Computed values

orthorhombic CsPbBr₃ by HSE06 -> calculated smallest valence-to-conduction band separation at the same k-point 2.75 eV